Calculations on polar Pca2₁ HfO<sub>2</sub> containing Gd on 6.25% of cation sites together with compensating O-site vacancies on 1.56% of O sites ((111) film at +1% biaxial strain, one quasi-random Hf30Gd2O63 cell, uniform polarization reversal with oxygen crossing the cation planes, through Pbcm) with LDA (remark: the same calculation in r2SCAN+rVV10 missed its lab check; real films switch at far lower fields) yield an intrinsic coercive field from the path's steepest slope (forward) of 20.4 MV/cm and an intrinsic coercive field from the path's steepest slope (backward) of 19.6 MV/cm.